compound; symmetry; case; method; linear thermal expansion coefficient at 300 K from molecular dynamics with a DFT-corrected potential [×10⁻⁶ K⁻¹]
SrRh2B2; #70; temperature: 1600; PET-MAD corrected by r2SCAN, by classical dynamics at 300 K; 8.9